Simulation summary

PBEsol on r2SCAN geometries run on ordered In0.5Ga0.5As, recoiling As atom, zinc blende with CuAu ordering, recoil atom bonded to 2 Ga and 2 In, 144-atom cell, T = 0 K, recoil about 3° off [1-11], 5° away from the closest nearest-neighbour bond direction, passing 0.2 Å from the Ga atom 2.5 Å ahead, one MD trajectory, recoil energy 9.95 eV (remark: not checked against measurements) finished: potential energy over the perfect crystal's (at the trajectory's highest frame) = 6.93 eV
r2SCAN molecular dynamics run on AlAs [F-43m], recoiling Al atom, bonded to 4 As, 144-atom cell at 0 K, kicked about 3° off [110], 38° from pointing at a bonded neighbour, on a line that passes 0.2 Å from the Al atom 4.0 Å ahead, one trajectory after a recoil of 11.9 eV finished: potential energy over the perfect crystal's (at 3.67 fs) = 0.57 eV, potential energy over the perfect crystal's (at 4.92 fs) = 1.01 eV, potential energy over the perfect crystal's (at 7.51 fs) = 2.26 eV, potential energy over the perfect crystal's (at 11.77 fs) = 4.32 eV, potential energy over the perfect crystal's (at 16.6 fs) = 4.40 eV, potential energy over the perfect crystal's (at 24.85 fs) = 3.70 eV